CaHf$_{2}$Zn$_{9}$ (R$\bar{3}$m, rhombohedral) by DFT (r2SCAN) => maximum ρλ over the transport axes 19.0 ×10⁻¹⁶ Ω m², transport spin polarization -12 %
Zr$_{2}$Zn$_{2}$In (P4/mbm, tetragonal) by DFT (r2SCAN) => maximum ρλ over the transport axes 33.3 ×10⁻¹⁶ Ω m²
Sc$_{3}$Ir$_{2}$Ag (P4/mmm, tetragonal) by DFT (r2SCAN) => maximum ρλ over the transport axes 21.3 ×10⁻¹⁶ Ω m²
FeNi2AuN (P4/mmm) by DFT (r2SCAN) => maximum ρλ over the transport axes 22.4 ×10⁻¹⁶ Ω m²
AgTe (C2/m, monoclinic) by r²SCAN+rVV10 => maximum ρλ over the transport axes 64.9 ×10⁻¹⁶ Ω m²
WPt5Zn4 (P4/mmm) by DFT (r2SCAN) => maximum ρλ over the transport axes 18.1 ×10⁻¹⁶ Ω m²
La$_{8}$SiAs$_{3}$Te$_{4}$ (R$\bar{3}$m, rhombohedral) by r²SCAN+rVV10 => maximum ρλ over the transport axes 29.7 ×10⁻¹⁶ Ω m²
SrPd$_{3}$Sb$_{2}$ (C2/m, monoclinic) by DFT (r2SCAN) => maximum ρλ over the transport axes 31.5 ×10⁻¹⁶ Ω m²
Ba$_{2}$PdSi$_{3}$ (Fmmm, orthorhombic) by DFT (r2SCAN) => maximum ρλ over the transport axes 63.1 ×10⁻¹⁶ Ω m²
Sc$_{5}$SbS$_{4}$ (Immm, orthorhombic) by DFT (r2SCAN) => maximum ρλ over the transport axes 21.9 ×10⁻¹⁶ Ω m²
Ba$_{4}$GeBi (C2/c, monoclinic) by DFT (r2SCAN) => maximum ρλ over the transport axes 177 ×10⁻¹⁶ Ω m², transport spin polarization -34 %
LaPt$_{3}$Al$_{2}$ (Cmcm, orthorhombic) by DFT (r2SCAN) => maximum ρλ over the transport axes 23.7 ×10⁻¹⁶ Ω m²
Na5U2Cl12 (P-1) by r²SCAN+U => maximum ρλ over the transport axes 772 ×10⁻¹⁶ Ω m², transport spin polarization 100 %
TaV$_{5}$Ir$_{2}$ (P$\bar{4}$m2, tetragonal) by DFT (r2SCAN) => maximum ρλ over the transport axes 14.6 ×10⁻¹⁶ Ω m²
AuSn3Se2 (I4/mmm) by r²SCAN+rVV10 => maximum ρλ over the transport axes 18.1 ×10⁻¹⁶ Ω m²
Sc$_{2}$IrSi$_{3}$ (Cm, monoclinic) by DFT (r2SCAN) => maximum ρλ over the transport axes 23.3 ×10⁻¹⁶ Ω m²
Sr$_{2}$Rh$_{4}$BiAs$_{3}$ (P$\bar{4}$m2, tetragonal) by DFT (r2SCAN) => maximum ρλ over the transport axes 36.1 ×10⁻¹⁶ Ω m², transport spin polarization 10 %
Ir$_{8}$In (I4/mmm, tetragonal) by DFT (r2SCAN) => maximum ρλ over the transport axes 10.6 ×10⁻¹⁶ Ω m²
Ta$_{2}$MoB$_{2}$ (P4/mbm, tetragonal) by DFT (r2SCAN) => maximum ρλ over the transport axes 29.2 ×10⁻¹⁶ Ω m²
SrNi$_{3}$Ir$_{2}$ (Cmcm, orthorhombic) by DFT (r2SCAN) => maximum ρλ over the transport axes 34.5 ×10⁻¹⁶ Ω m², transport spin polarization 32 %
ZrNbAu$_{2}$Ge$_{4}$ (P4mm, tetragonal) by DFT (r2SCAN) => maximum ρλ over the transport axes 50.6 ×10⁻¹⁶ Ω m²
Sc$_{4}$Pd$_{2}$Cu$_{3}$ (C2/m, monoclinic) by DFT (r2SCAN) => maximum ρλ over the transport axes 16.2 ×10⁻¹⁶ Ω m²
Hf$_{5}$Rh$_{3}$ (P4/mmm, tetragonal) by DFT (r2SCAN) => maximum ρλ over the transport axes 24.5 ×10⁻¹⁶ Ω m²
CaCuAl$_{3}$ (I4mm, tetragonal) by DFT (r2SCAN) => maximum ρλ over the transport axes 12.5 ×10⁻¹⁶ Ω m²